{"compound": "Sc2Fe3Ge4", "space_group": "Fmmm", "method": "r2SCAN", "theoretical band gap [eV]": 0.00}
{"compound": "ordered Mg₀.₅Hg₀.₅Se", "space_group": "#160", "method": "HSE06", "theoretical band gap [eV]": 1.12}
{"compound": "C₆H₇CdI₂NO", "space_group": "#2", "method": "HSE06", "theoretical band gap [eV]": 3.65}
{"compound": "delafossite CeKS₂", "method": "HSE06", "theoretical band gap [eV]": 2.95}
{"compound": "C₂H₃N", "space_group": "#36", "method": "HSE06", "theoretical band gap [eV]": 7.90}
{"compound": "Fe₃BaGe₂", "space_group": "#194", "method": "HSE06", "theoretical band gap [eV]": 0.00}
{"compound": "IrCdBa₂O₆", "space_group": "#225", "method": "HSE06", "theoretical band gap [eV]": 2.04}
{"compound": "AlCaLiH₆", "space_group": "#163", "method": "HSE06", "theoretical band gap [eV]": 3.91}
{"compound": "CsCl-type KI", "method": "r2SCAN+rVV10", "theoretical band gap [eV]": 4.07, "observed": "KI (rock salt, Fm-3m): band gap = 6.34 eV (mostly low-temperature values)"}
{"compound": "Ba11InSb9", "space_group": "Iba2", "method": "HSE06", "theoretical band gap [eV]": 1.24}
{"compound": "C₄H₈BF₄LiO", "space_group": "#14", "method": "HSE06", "theoretical band gap [eV]": 7.56}
{"compound": "SnSc₂Se₄", "space_group": "#12", "method": "HSE06", "theoretical band gap [eV]": 0.62}